At the DFT (r2SCAN) level, Hf6IrSn2 [P-62m] shows a ħω_p (intraband, unscreened) of 4.13 eV, a lowest bare plasma energy over all polarisations of 1.98 eV, a lowest plasmon energy of 17.70 eV, a solar-weighted absorptance of an optically thick sample of 45 %, a visible transmittance T_vis at a film thickness of 10 nm of 25 % and an energy width ΔE of the hyperbolic window of 0.00 eV.
At the DFT (r2SCAN) level, CuMg8 [I4/mmm] shows an average Bader charge of Mg of 0.37 e and an average Bader charge of Cu of -2.86 e.
According to r2SCAN+rVV10, CsH2Br3 [C2/c] has a shortest H–Br bond length of 1.53 Å and a shortest Cs–Br bond length of 3.59 Å.
According to DFT (r2SCAN), As2MgPd5 [C2/m] has a bare plasma frequency ω_pl of 4.01 eV, a r.m.s. Fermi speed of 5.06 ×10⁵ m/s, a product of electrical resistivity ρ and carrier mean free path λ of 16.5 ×10⁻¹⁶ Ω m², a lowest Drude plasma frequency of 3.68 eV, a largest intraband plasma frequency of 4.33 eV and a best-axis ρλ of 13.8 ×10⁻¹⁶ Ω m².
According to hybrid DFT (HSE06), Cs2Mn3S4 [Ibam] has a calculated E_g^dir of 3.55 eV.
According to r2SCAN+U+rVV10, Br6Co2CsK [C2/c] has a shortest Co–Br bond length of 2.37 Å, a shortest K–Br bond length of 3.16 Å and a shortest Cs–Br bond length of 3.61 Å.
At the DFT (r2SCAN) level, HfCoAl [P-62m] shows an average atomic basin volume of hafnium from Bader analysis of 14.2 Å³, an average atomic basin volume of cobalt from Bader analysis of 21.7 Å³ and an average atomic basin volume of aluminum from Bader analysis of 10.1 Å³.
According to DFT (r2SCAN), Y3Cu2Au4 [C2/m] has a colour parameter L* of 84, a redness (a*) of -3, a CIELAB yellow-blue coordinate b* of 25 and a C* value in CIELAB color space of 25.
According to DFT (r2SCAN), AsSiZr4 [P4/mcc] has a heat of formation of -0.93 eV/atom.
According to r2SCAN+U, FeGe2O7Y [C2/m] has an average atomic basin volume of yttrium from Bader analysis of 12.9 Å³, an average atomic basin volume of iron from Bader analysis of 8.0 Å³, an average atomic basin volume of germanium from Bader analysis of 7.5 Å³ and an average atomic basin volume of oxygen from Bader analysis of 14.3 Å³.
At the DFT (r2SCAN) level, AgIrY2 [Fm-3m] shows a modulus of rigidity (G) of 34.2 GPa, an E of 92.6 GPa, a Poisson ratio of 0.35, a theoretical density of 9.23 g/cc, a B of 105 GPa and a universal anisotropic index of 0.00.
According to r2SCAN+rVV10, AgCl6InTl [C2] has a modulus of the indium nuclear quadrupole coupling e²Qq/h of 73.8 MHz and an In NQR frequency ν_NQR (highest line) of 11.7 MHz.
At the DFT (r2SCAN) level, ordered Ba0.5Ca1.5Au [C2/m] shows an average Bader charge of Ba of 1.13 e, an average Bader charge of Ca of 1.12 e and an average Bader charge of Au of -2.24 e.
At the DFT (r2SCAN) level, Ti4CSb [C2/c] shows a colour parameter L* of 75, a redness (a*) of 0.00, a CIELAB yellow-blue coordinate b* of 3 and a C* value in CIELAB color space of 3.
At the DFT (r2SCAN) level, Ti4Ir2Zn3 [C2/m] shows a ρλ along the worst axis of 23.1 ×10⁻¹⁶ Ω m².
According to DFT (r2SCAN), LaRh4Sr [F-43m] has an average atomic basin volume of strontium from Bader analysis of 16.0 Å³, an average atomic basin volume of lanthanum from Bader analysis of 20.1 Å³ and an average atomic basin volume of rhodium from Bader analysis of 19.2 Å³.
According to r2SCAN shifted to the HSE06 gap, Li2LaPuF8 [I-4] has an ordinary index n_o at 589 nm (E ⊥ c) of 1.51 and a real part of the refractive index for E ∥ c at 589 nm of 1.54.
At the DFT (r2SCAN) level, B2Mg2Rh5Ta [P4/mbm] shows a real part of the relative permittivity at 633 nm of 6.9 and an ε″(633 nm) of 17.
According to DFT (r2SCAN), NiCuZnAl [P4mm] has a ħω_p (intraband, unscreened) of 7.59 eV, a lowest plasmon energy of 16.05 eV, a quasi-static Q_LSPR (−ε_1/ε_2) at 633 nm of 0.68, a solar-weighted absorptance of an optically thick sample of 31 %, a visible transmittance T_vis at a film thickness of 10 nm of 46 % and an energy width ΔE of the hyperbolic window of 0.00 eV.
At the r2SCAN+rVV10 level, AsCuO2 [P-1] shows an E_hull of 117 meV atom⁻¹, a cohesive energy of the solid of 4.12 eV/atom and a theoretical density of 5.19 g/cc.
According to DFT (r2SCAN), La4MgY [P4/mmm] has an interband contribution to ε_2 at 0.5 eV of 64, an interband contribution to ε_2 at 0.75 eV of 47, an interband contribution to ε_2 at 1 eV of 49, an interband contribution to ε_2 at 1.25 eV of 39, an interband contribution to ε_2 at 1.5 eV of 31 and an interband contribution to ε_2 at 2 eV of 20.
According to r2SCAN+SOC, Ba2MgZrS5 [Cmc21] has a spin-orbit-induced spin splitting in the valence band of 0.00 meV, a linear spin-splitting coefficient for holes of 0.06 eV Å and a spin-orbit-induced spin splitting in the conduction band of 0.00 meV.
At the DFT (r2SCAN) level, Ir4La8Rh [R-3m] shows a ρλ along the worst axis of 28.0 ×10⁻¹⁶ Ω m² and a spin polarization of the current of 32 %.
According to DFT (r2SCAN), TeZr3 [I-4] has a Fermi-level density of states of 0.70 per eV per atom.